AlCl4 adsorbed on Al-terminated θ-CuAl2(001) / optB88-vdW//rev-vdW-DF2 (remark: the same calculation in rev-vdW-DF2 missed its lab check; some starts fell apart, so it may be short-lived) / formation energy, ΔE<sub>form</sub>, using solid Al, HCl gas and H<sub>2</sub> gas as references -6.85 eV
interstitial molecular O<sub>2</sub> in low-density amorphous InGaZnO<sub>4</sub> (ρ = 5.24 g/cm³), avg. of sites next to voids, E<sub>C</sub> − E<sub>F</sub> = 0, ref. O<sub>2</sub>(g) / HSE06 (relaxed in HSE06) (remark: a learned potential made the glass; not checked against measurements, and a related check on crystals missed; without dispersion) / formation energy in charge state 0 0.11 eV / formation energy in charge state -2 -0.63 eV
V_O+H complex in a-InGaO with In:Ga = 2:1, averaged over sites, E<sub>F</sub> = CBM, ½O<sub>2</sub> and ½H<sub>2</sub> references / HISS (remark: a learned potential made the glass; not checked against measurements) / formation energy in charge state +1 3.48 eV
interstitial N<sub>2</sub> in an amorphous In–Ga–Zn oxide with atomic ratio In:Ga:Zn = 2:1:1, at a site beside a void where it rests at charge 0 as an N2 molecule, with N bonded to In at 2.53 Å, and N bonded to Zn at 2.36 Å, In at 2.61 Å, Fermi level at the conduction band minimum, against N2 gas / DD-PBE0 (remark: a learned potential made the glass; not checked against measurements; without dispersion; one site in one model) / formation energy in charge state 0 1.61 eV
atomic H on CO-precovered Rh(111) (5.7 CO/nm²), surface cell area 1.57 nm² / RPBE//rev-vdW-DF2 (remark: the same calculation in rev-vdW-DF2 missed its lab check on clean surfaces) / ΔE<sub>form</sub>, H<sub>2</sub>(g) reference -0.44 eV
Cl on O's site in amorphous In-Ga-Zn oxide (In:Ga:Zn = 2:3:1), at an O site originally bonded to Ga at 1.94 Å, Ga at 2.06 Å, In at 2.23 Å, In at 2.37 Å, Fermi level at the conduction band minimum, against ½Cl2 and ½O2 / HSE06 hybrid DFT (remark: a learned potential made the glass; not checked against measurements; one site in one model) / formation energy in charge state +1 2.12 eV
SiH<sub>2</sub>CH<sub>3</sub>* on Ni(111) / r2SCAN+rVV10//rev-vdW-DF2 (remark: the same calculation in rev-vdW-DF2 missed its lab check) / formation energy referenced to gas-phase CH<sub>4</sub>, SiH<sub>4</sub> and H<sub>2</sub> -1.77 eV
Ru(cod)(CO) adsorbed on Ru(0001), cod: 1,5-cyclooctadiene / optB88-vdW//rev-vdW-DF2 (remark: the same calculation in rev-vdW-DF2 missed its lab check) / formation energy referenced to solid Ru and gas-phase CH<sub>4</sub>, H<sub>2</sub>O and H<sub>2</sub> 7.74 eV